Calculated properties

Within DFT-r2SCAN, Mg2ZrAgAuGa2 (P2/m, monoclinic) (remark: doubtful) is found to have an extinction coefficient at 589 nm of 2.394.

RbCsAu4AsP (F222, orthorhombic) was studied in DFT-HSE06 (remark: doubtful), where its extinction coefficient at 589 nm equals 1.304.

Within DFT-r2SCAN, Ir10CoAu (C2/m, monoclinic) (remark: doubtful: two programs disagree under PBEsol) is found to have an extinction coefficient at 589 nm of 5.739 and an extinction coefficient at 193 nm of 1.916.